Calculated properties

crystal, system, theory, remark, result
vacant Pd site on the Pd/Si-terminated (10-10) facet of Pd2Si (structure type Fe2P), "non-reconstructed surface, lowest-γ termination", PBEsol, "the same calculation in r2SCAN missed its lab check on pure metals' adatoms; a lower path may exist; the crystal distorts easily, so it may depend on the cell", "Em⊥, migration barrier perpendicular to the [001] direction 1.56 eV; activation energy for diffusion perpendicular to [001] (formation + migration), stoichiometric crystal at 300 °C 1.94 eV"
diffusion of the pair of substitutional Ge and a vacancy on Si sites along the Σ5 (310)[001] symmetric tilt grain boundary in diamond-cubic Si, defect charge state 0, PBEsol, not checked against measurements; not relaxed in its magnetic state, "migration energy along [001] 2.15 eV; migration barrier along the easiest direction, referenced to bulk 1.62 eV; migration barrier in the easiest direction minus the bulk's, plus the segregation energy 0.24 eV"